Simulation summary

When N2 adsorbed on bare GaAs(110) (coverage 0.74 per nm², intact) is calculated with r2SCAN+rVV10, the shortest nonbonded distance from adsorbate N to surface Ga is 2.71 Å and the largest change in N-N bond length on adsorption is 0.001 Å.